a-InGaZnO4 (cooling rate 3 K/ps), O atom (bonded to 1 In, 2 Ga and 1 Zn at 1.93 to 2.46 Å), defect-free, quenched sample 7; LAK on r2SCAN geometries (remark: such values missed their lab check; a learned potential made the glass; the sign means little, as η is near 1); quadrupole coupling C_Q of ¹⁷O -2.55 MHz
α-quartz SiO2(0001) with 9.7 F per nm², etch step (*O)2SiF2 + CHF3(g) → (*O)SiF3 + *OCHF2 (CHF3 breaking the Si-O back bond), 1.44 nm² cell; r2SCAN+rVV10; change in the cell's outward dipole (at the transition state, from the surface before the step) 0.51 e Å; change in the cell's outward dipole (with the products adsorbed, from the surface before the step) -0.04 e Å